DFT results

| Crystal | Space group | System | Theory | Remark | Formation energy [eV] |
|---|---|---|---|---|---|
| Al5Mo | R-3c, #167 | neutral molybdenum antisite on the aluminum site (next to 10 Al and 2 Mo), 48-atom simulation cell, Al-rich chemical potentials | DFT (PBE) | - | 2.18 |
| TaTiC2 | P4/mmm, #123 | neutral tantalum vacancy, 32-site supercell, all Δμ = 0 relative to the elemental phases | RPBE | doubtful: it includes the strain energy of another functional's geometry | 6.28 |